DFT results

formula	functional	result
hexagonal C(0001) on a RbF(100) substrate	r²SCAN+rVV10	minimum distance across the interface d_min 3.35 angstrom; interface dipole Δ 0.14 eV
Fm-3m YN(100) on P-4m2 Si3Ge(110) [diamond structure (100)]	r²SCAN+rVV10 with HSE06 band edges	valence band offset of the film with respect to the substrate -1.14 eV; conduction band offset of the film with respect to the substrate -0.90 eV